First-principles data

rev-vdW-DF2 gives CH2CCHCH* → CH2CCHC* + H* on Ir(111) (remark: not checked against measurements) a reaction energy at infinite separation of the adsorbed species of -0.01 eV.